| formula | system | theory | remark | result |
|---|---|---|---|---|
| reaction HF + SiCl(OH)2(OSiH3) → HCl + SiF(OH)2(OSiH3) in aqueous solution | undissociated molecules at 1 mol/L in pure water, no explicit solvent | ωB97M-V/SMD//B3LYP-D4 | checked against only a few measurements; the continuum hydrates HF too weakly | Gibbs energy of reaction at 25 °C -44.6 kJ/mol; electronic energy of reaction -38.5 kJ/mol |
| reaction H2O2 + Si(GeH3)4 → H2O + Si(GeH3)3(OGeH3) in aqueous solution | undissociated molecules at 1 mol/L in pure water, no explicit solvent | r2SCAN-D4/SMD//B3LYP-D4 | checked against only a few measurements | Gibbs energy of reaction at 25 °C -389.2 kJ/mol |
| the aqueous reaction H3PO4 + Si(OH)3(OSiH3) → Si(OH)3(OP(O)(OH)2) + SiH3(OH) | undissociated molecules at 1 mol/L in pure water, no explicit solvent | r2SCAN-D4/SMD//B3LYP-D4 | checked against only a few measurements | Gibbs energy of reaction at 25 °C 12.3 kJ/mol |
| reaction H2O + SiH(GeH3)3 → SiH(OH)(GeH3)2 + GeH4 in aqueous solution | undissociated molecules at 1 mol/L in pure water, no explicit solvent | ωB97M-V/C-PCM//B3LYP-D4 | checked against only a few measurements | Gibbs energy of reaction at 25 °C -53.7 kJ/mol |
| the aqueous reaction H2O + GeH(SiH3)3 → GeH(OH)(SiH3)2 + SiH4 | undissociated molecules at 1 mol/L in pure water, no explicit solvent | DLPNO-CCSD(T)/CBS//B3LYP-D4 plus ωB97M-V/SMD solvation | checked against only a few measurements | Gibbs energy of reaction at 25 °C 15.1 kJ/mol |
| the aqueous reaction SiF3(N(SiH3)2) + NH2OH → SiF3(ONH2) + SiH3(NHSiH3) | undissociated molecules at 1 mol/L in pure water, no explicit solvent | ωB97M-V/C-PCM//B3LYP-D4 | checked against only a few measurements | Gibbs energy of reaction at 25 °C -21.6 kJ/mol |
| aqueous reaction HF + Si(OH)2(NHSiH3)(OP(O)(OH)2) → SiH3(NH2) + SiF(OH)2(OP(O)(OH)2) | undissociated molecules at 1 mol/L in pure water, no explicit solvent | r2SCAN-D4/SMD//B3LYP-D4 | checked against only a few measurements; the continuum hydrates HF too weakly | Gibbs energy of reaction at 25 °C -68.1 kJ/mol |
| the aqueous reaction HF + SiH3(GeH3) → SiH2F(GeH3) + H2 | undissociated molecules at 1 mol/L in pure water, no explicit solvent | DLPNO-CCSD(T)/CBS//B3LYP-D4 plus ωB97M-V/SMD solvation | checked against only a few measurements; the continuum hydrates HF too weakly | Gibbs energy of reaction at 25 °C -80.3 kJ/mol |
| reaction HF + GeH(SiH3)3 → GeF(SiH3)3 + H2 in aqueous solution | undissociated molecules at 1 mol/L in pure water, no explicit solvent | LC-ωPBE-D3(BJ)/SMD//B3LYP-D4 | checked against only a few measurements; the continuum hydrates HF too weakly | Gibbs energy of reaction at 25 °C -8.9 kJ/mol |
| the aqueous reaction H3PO4 + GeH2(GeH3)2 → P(O)(OH)2(OGeH2GeH3) + GeH4 | undissociated molecules at 1 mol/L in pure water, no explicit solvent | r2SCAN-D4/SMD//B3LYP-D4 | checked against only a few measurements | Gibbs energy of reaction at 25 °C -0.3 kJ/mol |
| reaction CH3C(O)OOH + Si(OH)2(GeH3)2 → CH3COOH + Si(OH)2(GeH3)(OGeH3) in aqueous solution | undissociated molecules at 1 mol/L in pure water, no explicit solvent | LC-ωPBE-D3(BJ)/SMD//B3LYP-D4 | checked against only a few measurements | Gibbs energy of reaction at 25 °C -467.8 kJ/mol |
| aqueous reaction H3FO6Si4 (SMILES F[Si]12O[SiH]3O[SiH](O[SiH](O3)O1)O2) + H2O → H5FO7Si4 (SMILES O[SiH]1O[SiH]2O[SiH](O1)O[Si](O)(F)O2) | undissociated molecules at 1 mol/L in pure water, no explicit solvent | ωB97M-V/SMD//B3LYP-D4 | checked against only a few measurements | Gibbs energy of reaction at 25 °C -59.5 kJ/mol; electronic energy of reaction -81.6 kJ/mol |
| the aqueous reaction CH3C(O)OOH + GeH(OH)(SiH3)2 → CH3COOH + Ge(OH)2(SiH3)2 | undissociated molecules at 1 mol/L in pure water, no explicit solvent | ωB97M-V/C-PCM//B3LYP-D4 | checked against only a few measurements | Gibbs energy of reaction at 25 °C -369.6 kJ/mol |
| reaction H2O2 + Si2H6 → H2O + SiH3(OSiH3) in aqueous solution | undissociated molecules at 1 mol/L in pure water, no explicit solvent | ωB97M-V/C-PCM//B3LYP-D4 | checked against only a few measurements | Gibbs energy of reaction at 25 °C -504.9 kJ/mol |
| reaction HF + Si(GeH3)(OSiH3)3 → SiF(OSiH3)3 + GeH4 in aqueous solution | undissociated molecules at 1 mol/L in pure water, no explicit solvent | ωB97M-V/C-PCM//B3LYP-D4 | checked against only a few measurements | Gibbs energy of reaction at 25 °C -144.8 kJ/mol |
| reaction H2O2 + SiHF(OH)2 → H2O + SiF(OH)3 in aqueous solution | undissociated molecules at 1 mol/L in pure water, no explicit solvent | LC-ωPBE-D3(BJ)/SMD//B3LYP-D4 | checked against only a few measurements | Gibbs energy of reaction at 25 °C -444.8 kJ/mol |